DFT results

B3LYP gives Ir₂WO₆ (P2/c, #13) a theoretical band gap of 1.20 eV. r2SCAN+rVV10 predicts that YBiHfO₅ (P2₁/c, #14) has a theoretical band gap of 3.27 eV. HSEsol predicts that vanadium monoxide (Pmmn, #59) has a theoretical band gap of 3.12 eV. r²SCAN predicts that Y3N (P63/mcm) has a theoretical band gap of 0.00 eV. HSE predicts that LiBiSe₂ (P3m1, #156) has a theoretical band gap of 1.86 eV. HSE predicts that CsBeVS₃ (P2₁/m, #11) has a theoretical band gap of 2.05 eV. r2SCANh gives beryllium carbide (P6₃mc, #186) a theoretical band gap of 1.77 eV. r²SCAN gives MnNb₄Te₄ (P4/m, #83) a theoretical band gap of 0.00 eV. HSE predicts that calcite-type scandium borate has a theoretical band gap of 6.30 eV. DD-RSH-CAM predicts that potassium cyanide (P4mm, #99) has a theoretical band gap of 8.93 eV. r²SCAN gives Sr7Sn(BO3)6 (R-3) a theoretical band gap of 4.57 eV. r²SCAN gives MgZrN₂ (Pmmn, #59) a theoretical band gap of 1.66 eV.